DFT results

bare W(110) surface, band of the umbrella of CH3 bonded to Si (one mode per cell) at the reacting site after the step SiMe3(NMe2) → SiMe3* + NMe2*, 1.1 nm² cell by rev-vdW-DF2 (remark: such values missed their lab check in r2SCAN+rVV10; the product may have lower forms) -> harmonic wavenumber 1198 cm-1
Al8SbAs7 (F-43m), Pd on Al's site, an ordered alloy, on the 16e site with 3 As + 1 Sb neighbours at a mean 2.49 Å by r2SCAN with HSE06 band edges -> highest stable charge 1 e
amorphous In-Ga oxide (In:Ga = 1:5), O vacancy (charge +1; the missing O was bonded to 1 In and 2 Ga; nearest metals Ga at 1.9 Å, In at 2.2 Å, Ga at 2.4 Å, Ga at 3.4 Å and Ga at 3.7 Å) by HSE06 (remark: not checked against measurements; a learned potential made the glass) -> energy relative to the mean of the two neighbouring charge states (positive if this form is never stable) 0.81 eV
amorphous indium-gallium oxide (2:1 In:Ga), O atom (bonded to 3 In and 1 Ga; 2.94 Å from the defect) at an O vacancy with one H 2.6 Å away (charge -1; as H on metal; the missing O was bonded to 3 In and 1 Ga; the metals nearest to the vacant site are In at 1.7 Å, Ga at 2.2 Å, In at 2.2 Å, Ga at 2.5 Å and Ga at 3.5 Å) by HSE06 on r2SCAN geometries (remark: such values missed their lab check; a learned potential made the glass; metals trap two of the electrons, and in HSE06 such forms are almost never as stable as charge +1) -> quadrupole coupling C_Q of ¹⁷O 2.93 MHz
α-Al2O3 (R-3c), Hf on Al's site next to Zn on Al's site, in its lowest form at each charge by r²SCAN (remark: the supercell may bias an open shell's anisotropy; not checked against measurements) -> slope of the formation energy with tensile biaxial strain in the (001) plane (charge -1, Fermi level at the valence band top) -548 meV/%, slope of the formation energy with tensile strain under uniaxial stress along [100] (charge -1, Fermi level at the valence band top, minimum over orientations) -225 meV/%, slope of the formation energy with tensile strain under uniaxial stress along [100] (charge -1, Fermi level at the valence band top, maximum over orientations) -166 meV/%
SiF3(ads) on Mo3Si(110) with Si termination and a precoverage of 14.8 Si/nm², 1.35 nm² cell by rev-vdW-DF2 (remark: this method missed its lab check on clean surfaces; the surface itself rearranges; the layer has a lower arrangement that the search missed) -> formation energy (against HF(g), SiH4(g) and H2(g)) -4.51 eV, change in adsorption energy from the clean surface (positive if weaker) 0.09 eV
reaction Rh(acac)(cod)* → Rh(CH3C(O)CHC(CH2)O)(cod)* + H* on Rh(111) precovered with 23.5 B per nm², 1.57 nm² cell, acac: acetylacetonate, cod: 1,5-cyclooctadiene by rev-vdW-DF2 (remark: this method missed its lab check on clean surfaces' barriers; the layer has a lower arrangement that the search missed; the surface itself rearranges; the search may have missed a lower arrangement of the layer; it binds differently on the clean surface) -> energy of the transition state less that on the clean surface, both relative to the gas 0.80 eV
amorphous indium-zinc oxide (1:3 In:Zn), Zn atom (neighbours O at 1.92, 1.94 and 2.01 Å; H at 1.70 Å; nearest metal Zn at 2.70 Å; 1.7 Å from the defect) at an O vacancy holding one H (charge +1; as H on metal; the missing O was bonded to 2 In and 2 Zn; nearest metals Zn at 1.9 Å, Zn at 2.2 Å, In at 2.4 Å, In at 2.4 Å and Zn at 3.1 Å) by LAK ΔSCF on r2SCAN geometries (remark: not checked against measurements; a learned potential made the glass; without the cell's charged background, about 0.2 eV higher per unit of positive charge) -> core-level Zn 2p binding-energy shift (relative to its element's mean in the defect-free film) 0.53 eV